Simulation summary

HCHO on the (0001) surface of ruthenium precovered with 5.9 C₂H₅ species per nm², simulation cell of 1.02 nm² in the surface plane by rev-vdW-DF2 -> shortest bond from adsorbate C to surface Ru 2.12 Å, shortest bond from adsorbate O to surface Ru 2.15 Å, C-H bond length within the adsorbate 1.10 Å, C-O bond length within the adsorbate 1.42 Å